| Crystal | Symmetry | Case | Functional | Remark | Result |
|---|---|---|---|---|---|
| amorphous GeS2 with one added Rh atom | - | net charge -1, Fermi energy at midgap, cell average over ground-state sites | PBEsol on r2SCAN geometries | not checked against measurements; a learned potential made the glass; the guest binds to a flaw of the glass in some cells | solution energy relative to bulk Rh -0.47 eV; solution energy relative to a free rhodium atom -7.14 eV |
| interstitial Nb solute atom in hydrogenated amorphous silicon carbonitride SiCN:H (39% H) | - | for q = 0, averaged over cells with only the lowest-energy site of each counted | PBEsol on r2SCAN geometries | not checked against measurements; the glass is a bond-switching model | solution energy relative to bulk Nb 2.24 eV; solution energy relative to a free niobium atom -5.46 eV |
| Al3Sc | Pm-3m | osmium-for-aluminum substitution (Os_Al) | PBEsol on r2SCAN geometries | not checked against measurements | heat of solution of osmium (references: bulk Os and bulk Al) 0.00 eV |
| Si3Ti5 | P63/mcm | vanadium interstitial | RPBE on r2SCAN geometries | not checked against measurements | solution energy of V relative to bulk V 2.45 eV |
| non-crystalline As2Se3 | - | one H2O molecule, deepest energy well in a single cell, centered 2.62 Å from the closest atom of the undisturbed matrix, with a closest contact of 2.44 Å between H and Se | rev-vdW-DF2 on r2SCAN+rVV10 geometries | not checked against measurements; a learned potential made the glass | insertion energy (from the gas phase, negative when bound) -0.47 eV |
| NTa2 | P-31m | bismuth-for-nitrogen substitution (Bi_N), most stable of the symmetry-inequivalent sites, chemical-potential limits from the pure elements or the onset of spontaneous vacancies, other compounds neglected | r²SCAN | not checked against measurements | solution energy of Bi under Ta-rich conditions, relative to bulk Bi 9.17 eV; solution energy of Bi under N-rich conditions, relative to bulk Bi 12.25 eV |
| NbC | Fm-3m | Rh on Nb's site | RPBE on r2SCAN geometries | not checked against measurements; the ideal crystal is unstable in this method | heat of solution of rhodium (references: bulk Rh and bulk Nb) 3.51 eV |
| RuSi | Pm-3m | He bound to the Ru vacancy, He with 8 Si and 6 Ru neighbors, including vacancy formation, chemical potentials from gaseous He and pure Ru | r²SCAN | not checked against measurements | E_sol (no ZPE) 3.76 eV; E_sol (with ZPE) 3.88 eV |
| ZrB2 | P6/mmm | C trapped at a vacancy of Zr, C next to 3 B, host B displaced off the lattice sites, including the vacancy's formation, C taken from CH4 with release of H2, removed Zr referred to the pure element | r²SCAN | not checked against measurements | E_sol (no ZPE) 10.00 eV; E_sol (with ZPE) 9.44 eV |
| Al2Cu | I4/mcm | antimony-for-aluminum substitution (Sb_Al), rich limits from the elemental reference phases or the onset of spontaneous vacancy formation, neglecting secondary compound phases | RPBE on r2SCAN geometries | not checked against measurements | solution energy of Sb under Cu-rich conditions, relative to bulk Sb 0.49 eV; solution energy of Sb under Al-rich conditions, relative to bulk Sb 0.71 eV |
| extra Rh atom in borophosphosilicate glass at a 3:2:14 ratio of B to P to Si | - | net charge +3, Fermi energy at midgap, cell average over ground-state sites | r²SCAN | not checked against measurements; the glass is a bond-switching model | solution energy relative to bulk Rh 9.26 eV; solution energy relative to a free rhodium atom 3.85 eV |
| Al2Au | Fm-3m | magnesium-for-gold substitution (Mg_Au) | RPBE on r2SCAN geometries | not checked against measurements | heat of solution of magnesium (references: bulk Mg and bulk Au) 2.91 eV |
| extra yttrium atom in amorphous SiOₓ where x = 1.5 | - | net charge +2, Fermi energy at midgap, cell average over ground-state sites | r²SCAN | not checked against measurements; the glass is a bond-switching model; the glass settled further in some cells; charge or spin leaves the guest in some cells | solution energy relative to bulk Y 1.25 eV; solution energy relative to a free yttrium atom -2.86 eV |
| amorphous Si4O5N2 with one added W atom | - | net charge +2, Fermi energy at midgap, cell average over ground-state sites | PBEsol on r2SCAN geometries | not checked against measurements; a learned potential made the glass | solution energy relative to bulk W 6.41 eV; solution energy relative to a free tungsten atom -2.74 eV |
| interstitial Mo solute atom in hydrogenated amorphous silicon carbonitride SiCN:H (21% H) | - | net charge +4, Fermi energy at midgap, cell average over ground-state sites | r2SCAN+rVV10 on r2SCAN geometries | not checked against measurements; the glass is a bond-switching model; the guest binds to a flaw of the glass in some cells; the glass settled further in some cells | solution energy relative to bulk Mo 6.99 eV; solution energy relative to a free molybdenum atom 1.00 eV |
| Ag | Fm-3m | Os on Ag's site | RPBE on r2SCAN geometries | not checked against measurements | solution energy of Os relative to bulk Os 2.99 eV |
| Mo3Si | Pm-3n | Cr on Mo's site | RPBE on r2SCAN geometries | not checked against measurements | heat of solution of chromium (references: bulk Cr and bulk Mo) 0.24 eV |
| Al3Nb | I4/mmm | bismuth-for-niobium substitution (Bi_Nb), rich limits from the elemental reference phases or the onset of spontaneous vacancy formation, neglecting secondary compound phases | PBEsol on r2SCAN geometries | not checked against measurements | solution energy of Bi under Nb-rich conditions, relative to bulk Bi 5.47 eV; solution energy of Bi under Al-rich conditions, relative to bulk Bi 3.77 eV |
| CMo2 | Pbcn | yttrium-for-molybdenum substitution (Y_Mo) | PBEsol on r2SCAN geometries | not checked against measurements | heat of solution of yttrium (references: bulk Y and bulk Mo) 0.71 eV |
| B2Hf | P6/mmm | tin interstitial (Sn_i) | r²SCAN | not checked against measurements; may not be converged with the cell's size; it pushes an atom of B off its site | solution energy of Sn relative to bulk Sn 13.89 eV |
| RhSi | Pnma | magnesium interstitial (Mg_i) | RPBE on r2SCAN geometries | not checked against measurements; it pushes an atom of Si off its site | solution energy of Mg relative to bulk Mg 2.72 eV |
| one Au interstitial in FSG (SiOF) with 7% F | - | net charge +2, Fermi energy at midgap, cell average over ground-state sites | PBEsol on r2SCAN geometries | not checked against measurements; the glass is a bond-switching model | solution energy relative to bulk Au 7.18 eV; solution energy relative to a free gold atom 3.45 eV |
| amorphous Si3N4 with one added V atom | - | net charge +4, Fermi energy at midgap, cell average over ground-state sites | r2SCAN+rVV10 on r2SCAN geometries | not checked against measurements; a learned potential made the glass; charge or spin leaves the guest in some cells; the guest binds to a flaw of the glass in some cells | solution energy relative to bulk V 4.51 eV; solution energy relative to a free vanadium atom -0.40 eV |
| RuTi | Pm-3m | zirconium-for-ruthenium substitution (Zr_Ru), rich limits from the elemental reference phases or the onset of spontaneous vacancy formation, neglecting secondary compound phases | optB86b-vdW on r2SCAN geometries | not checked against measurements; may not be converged with the cell's size | solution energy of Zr under Ru-rich conditions, relative to bulk Zr 2.55 eV; solution energy of Zr under Ti-rich conditions, relative to bulk Zr 1.02 eV |
| amorphous W50Si20N30 with one added Nb atom | - | largest interstitial voids as initial sites, relaxed, arithmetic mean over sites | PBEsol on r2SCAN geometries | not checked against measurements; a learned potential made the glass; an estimate, as the glass settled further at some sites | solution energy relative to bulk Nb -0.68 eV |
| N6Ta5 | P63/mcm | beryllium-for-tantalum substitution (Be_Ta), most favorable crystallographically distinct site | optB86b-vdW on r2SCAN geometries | not checked against measurements | heat of solution of beryllium (references: bulk Be and bulk Ta) 0.19 eV |
| MoN | Pnma | Ar bound to the Mo vacancy, Ar with 6 N and 8 Mo neighbors, including vacancy formation, chemical potentials from gaseous Ar and pure Mo | PBEsol on rescaled r2SCAN geometries | not checked against measurements; the defect's cell may have distorted, which slightly raises its energy | E_sol (no ZPE) 8.49 eV; solution energy with zero-point vibrational energy (ZPVE) evaluated at the r2SCAN level 8.54 eV |
| interstitial Ta solute atom in hydrogenated amorphous silicon carbonitride SiCN:H (39% H) | - | net charge +3, Fermi energy at midgap, cell average over ground-state sites | PBEsol on r2SCAN geometries | not checked against measurements; the glass is a bond-switching model; an electronic state is unsure; the glass settled further in some cells | solution energy relative to bulk Ta 5.65 eV; solution energy relative to a free tantalum atom -3.28 eV |
| non-crystalline TiSi2O6 | - | one Ne atom, deepest energy well in a single cell, centered 2.75 Å from the closest atom of the undisturbed matrix, with a closest contact of 2.86 Å between Ne and O | r2SCAN on r2SCAN+rVV10 geometries | not checked against measurements; a learned potential made the glass; bonds of the glass change; counted from a lower form of the glass | insertion energy (from the gas phase, negative when bound) -0.04 eV |
| Ni2Si | Pnma | Mn on Si's site, rich limits set by the pure elements or spontaneous vacancies, ignoring other compounds | r²SCAN | not checked against measurements | solution energy of Mn under Ni-rich conditions, relative to bulk Mn -0.49 eV; solution energy of Mn under Si-rich conditions, relative to bulk Mn 1.10 eV |
| Al3Ti | I4/mmm | rhodium-for-titanium substitution (Rh_Ti) | RPBE on r2SCAN geometries | not checked against measurements | heat of solution of rhodium (references: bulk Rh and bulk Ti) -0.17 eV |
| NiSi2 | Fm-3m | interstitial Au | PBEsol on r2SCAN geometries | not checked against measurements; it pushes an atom of Si off its site | solution energy of Au relative to bulk Au 3.21 eV |